an In vacancy with added 2 H near the interface of amorphous HfO2 on amorphous In2O3, 3.0 Å into the amorphous In2O3 from interface 1
functional: hybrid DFT (HSE06)
remark: one site in one model; a metastable level; the glass itself may hold the carrier; includes a wider rearrangement of the stack; this method missed its lab check
(+3/+2) charge transition level above the VBM of amorphous In$_2$O$_3$: 1.66 eV
(+2/+1) charge transition level above the VBM of amorphous In$_2$O$_3$: 0.03 eV
(0/-1) charge transition level above the VBM of amorphous In$_2$O$_3$: 1.10 eV